DFT results

We ran the study of adsorption in HSE06+D4 (starting from r²SCAN's structures) on Mn17O4(AsO6)2(AsO4)4(001) surface (P-1, #2) (slab: large) and found that its adsorption energy of hydrogen from HSE06 with the D4 dispersion correction is -1.28 eV. When Cs3VSe4(010) surface (Pnma, #62) (slab: large) is calculated with the study of adsorption in HSE06+D4 (starting from r²SCAN+rVV10's structures), the adsorption energy of hydrogen from HSE06 with the D4 dispersion correction is 0.13 eV. We ran the study of adsorption in HSE06+D4 (starting from r²SCAN's structures) on BeZnSi2As4(010) surface (Pc, #7) (slab: large) and found that its adsorption energy of hydrogen from HSE06 with the D4 dispersion correction is -0.38 eV. We ran the study of adsorption in HSE06+D4 (starting from r²SCAN's structures) on the (001) surface of KCu4S3 (P4/mmm) and found that its adsorption energy of hydrogen from HSE06 with the D4 dispersion correction is 0.08 eV, its adsorption energy E_ads of CH3 calculated using HSE06 with the D4 dispersion correction is 1.16 eV and its HSE06-D4 adsorption energy of H relative to that of CH3 is -1.08 eV. We ran the study of adsorption in HSE06+D4 (starting from r²SCAN's structures) on the (010) surface of Cu5Au3Te (Cmcm) and found that its adsorption energy of hydrogen from HSE06 with the D4 dispersion correction is 0.24 eV, its adsorption energy E_ads of CO calculated using HSE06 with the D4 dispersion correction is -0.12 eV and its HSE06-D4 adsorption energy of H relative to that of CO is 0.36 eV. We ran the study of adsorption in HSE06+D4 (starting from r²SCAN's structures) on Hf2CSb2(0001) surface (P-3m1, #164) and found that its adsorption energy of hydrogen from HSE06 with the D4 dispersion correction is 0.62 eV. When Si3C4(001) surface (P4_2/mnm, #136) (slab: large) is calculated with the study of adsorption in HSE06+D4 (starting from r²SCAN's structures), the adsorption energy of hydrogen from HSE06 with the D4 dispersion correction is -0.71 eV. When Ti3C2N(01-12) surface (P-3m1, #164) is calculated with the study of adsorption in HSE06+D4 (starting from r²SCAN's structures), the adsorption energy of hydrogen from HSE06 with the D4 dispersion correction is -0.26 eV. We ran the study of adsorption in HSE06+D4 (starting from r²SCAN's structures) on OsPd8Au3Sn12(031) surface (P2/m, #10) and found that its adsorption energy of hydrogen from HSE06 with the D4 dispersion correction is -0.55 eV, its adsorption energy of sulfur from HSE06 with the D4 dispersion correction is -0.63 eV and its difference in adsorption energies ΔE_ads(H) − ΔE_ads(S) from D4-corrected HSE06 is 0.09 eV. We ran the study of adsorption in HSE06+D4 (starting from r²SCAN's structures) on ScHf6N8(100) surface (Fm-3m, #225) and found that its adsorption energy of hydrogen from HSE06 with the D4 dispersion correction is -0.69 eV. We ran the study of adsorption in HSE06+D4 (starting from r²SCAN's structures) on PdSn2(100) surface (Cmce, #64) and found that its adsorption energy of hydrogen from HSE06 with the D4 dispersion correction is 0.13 eV, its adsorption energy E_ads of CO calculated using HSE06 with the D4 dispersion correction is -0.97 eV and its HSE06-D4 adsorption energy of H relative to that of CO is 1.10 eV. When the (010) surface of Pd4Sb (P-1) is calculated with the study of adsorption in HSE06+D4 (starting from r²SCAN's structures), the adsorption energy of hydrogen from HSE06 with the D4 dispersion correction is -0.74 eV, the adsorption energy of sulfur from HSE06 with the D4 dispersion correction is -1.36 eV and the difference in adsorption energies ΔE_ads(H) − ΔE_ads(S) from D4-corrected HSE06 is 0.62 eV. We ran the study of adsorption in HSE06+D4 (starting from r²SCAN's structures) on Mg3CuAu9Zn7(115) surface (Pmmm, #47) and found that its adsorption energy of hydrogen from HSE06 with the D4 dispersion correction is -0.05 eV, its adsorption energy E_ads of CO calculated using HSE06 with the D4 dispersion correction is -0.61 eV and its HSE06-D4 adsorption energy of H relative to that of CO is 0.55 eV. When PdIn3(101) surface (Pnma, #62) is calculated with the study of adsorption in HSE06+D4 (starting from r²SCAN's structures), the adsorption energy of hydrogen from HSE06 with the D4 dispersion correction is 0.17 eV, the adsorption energy E_ads of CO calculated using HSE06 with the D4 dispersion correction is -0.79 eV and the HSE06-D4 adsorption energy of H relative to that of CO is 0.96 eV. When BeZn2Si3As6(100) surface (Fdd2, #43) (slab: large) is calculated with the study of adsorption in HSE06+D4 (starting from r²SCAN's structures), the adsorption energy of hydrogen from HSE06 with the D4 dispersion correction is -0.22 eV. When MgIn2SiP4(102) surface (I-42m, #121) (slab: large) is calculated with the study of adsorption in HSE06+D4 (starting from r²SCAN+rVV10's structures), the adsorption energy of hydrogen from HSE06 with the D4 dispersion correction is -0.07 eV.